CsCl-type RhBe / r2SCAN + Boltzmann transport (remark: this method missed its lab check) / intrinsic (phonon-limited) resistivity ρ at 295 K: 5.98 uOhm cm / intrinsic (phonon-limited) resistivity ρ at 373 K: 7.80 uOhm cm / intrinsic (phonon-limited) resistivity ρ at 673 K: 13.9 uOhm cm